According to r²SCAN, LaYV2O8 (space group I-4m2) has a Vzz at the La nucleus of 4.85 ×10²¹ V/m², a La quadrupolar asymmetry parameter ηQ of 0.00, an abs(CQ) for La of 24.2 MHz, a max. NQR freq. (La) of 5.18 MHz, a Vzz at the Y nucleus of 0.80 ×10²¹ V/m² and an Y quadrupolar asymmetry parameter ηQ of 0.00.
At the r²SCAN level, Ni2PdPtSi2 (space group P4mm) shows a density of states at the Fermi level with spin-orbit coupling of 0.13 per eV per atom.